Q: What does ωB97X-D3(BJ) give for gaseous GeMe(SiH3)⁻ (doublet, anion of: methyl(silyl)germanium)?
A: The energy of zero-point vibrations is 1.608 eV.